Fr2 H4 Pd1 Pt1 in Amm2
functional: HISS
E_mix (ref. FrPdH2 and FrPtH2, both Cmcm): -56.45 meV atom⁻¹